First-principles data

1. Al2O3 on (0001)-oriented GaN, added F atom (bonded to 2 Ga at 2.06 to 2.16 Å with an angle of 121°; 1.3 Å into the GaN from the interface at the Ga face (0001) of GaN) at an N vacancy with added F (charge +2; 1.3 Å into the GaN from the interface at the Ga face (0001) of GaN) in a stack: HSE06 ΔSCF (remark: atoms' shifts narrowly missed their lab check; one small model of the interface; the glass has partly ordered) fluorine 1s core-electron binding energy (ref. GaN VBM, single-line experimental calibration) 685.27 eV
2. α-alumina (space group R-3c, No. 167), Ag_Al, total magnetic moment 1 μB for q = -1 and 0 μB for q = -2: HISS mass-weighted lattice relaxation ΔQ between the -1 and -2 charge states 3.92 amu^½ Å, largest single-atom relaxation between charge states -1 and -2 0.34 Å
3. polar o-HfO2 co-doped on the cation sublattice with Sr (3.12%) and W (3.12%), no applied stress, Hf30SrWO64 quasirandom supercell (one configuration), homogeneous reversal via polar-spacer layer interchange: r2SCAN meta-GGA (remark: not checked against measurements; another path to the same state is lower) ferroelectric switching barrier 44.6 meV per formula unit
4. aqueous oxidation of the Si-H bond of SiH-H on an edge of a ten-atom cage cut from silicon and capped with H, as on a (100) face (a cluster model of silicon) by H2SO5, extra explicit H2O: 3, etchant: 1 M and preassociated, oxidation: single-step: ωB97M-V/C-PCM//B3LYP-D4 (remark: this method missed its lab check; B3LYP-D4 and ωB97M-V disagree, so the saddle may be misplaced; probably too high, as this functional overestimates saddles with a long O-O bond) Gibbs free energy barrier at 25 °C (largest rise from the reactants or any preceding minimum) 152.1 kJ mol⁻¹, decadic logarithm of the Eyring–Polanyi rate per bond in s⁻¹ at 25 °C with the pre-formed etchant complex at 1 mol dm⁻³ -13.9
5. NH2O⁻-induced Si–C bond scission in Si(OH)2F–CH3 (low-k OSG cluster model) in aqueous solution, 3 added explicit waters, c(etchant) = 1 mol/L, along the associative path: DLPNO-CCSD(T)/CBS//B3LYP-D4 plus ωB97M-V/SMD solvation (remark: this method missed its lab check; the change with temperature is unreliable; B3LYP-D4 and ωB97M-V disagree, so the saddle may be misplaced) log10 of the per-bond transition state theory rate in s⁻¹ at 80 °C in 1 M etchant -10.2
6. dangling bond of O3≡Si• type near the SiO2/Si0.75Ge0.25(110) interface (Si0.75Ge0.25 strained to Si), 4.3 Å into the amorphous SiO2 from interface 2, total charge 0, reaction: Si-H + HCl → Si-Cl + H2: HSE06 + transition-state theory with a kT/h prefactor (remark: one path at one site in one model; an end point may not be fully relaxed; the reactants have a lower arrangement; not checked against measurements) decadic logarithm of the forward rate constant in 1/s, corrected for zero-point energy, at 125 °C 1.1, decadic logarithm of the forward rate constant in 1/s, corrected for zero-point energy, at 400 °C 6.2
7. first transition state in the aqueous cleavage of the Si-Ge bond of Si(GeH3)(OH)2-GeH3 (a cluster model of SiGe) by HF with HCl, 3 further explicit waters, etchant at 1 mol/L, its parts already together, associative path; at this point: Si-F forms and H transfer: ωB97M-V/SMD//B3LYP-D4 IAO-derived charge of the silicon center 1.08 e, partial charge on the leaving germanium from intrinsic atomic orbital analysis 0.20 e
8. SiH(CH3)3* → Si(CH3)3* + H* on Mo(110) already carrying 10.7 × 10¹⁴ F adatoms/cm², slab area 1.12 × 10⁻¹⁴ cm² per cell: optB88-vdW//rev-vdW-DF2 (remark: the same calculation in rev-vdW-DF2 missed its lab check on clean surfaces' barriers; the layer has a lower arrangement that the search missed; the layer rearranges into a higher form than its reference, and a lower one may exist; the clean surface's value is doubtful; it binds differently on the clean surface) coverage-induced shift of the transition-state energy from its clean-surface value, both relative to the gas phase -0.72 eV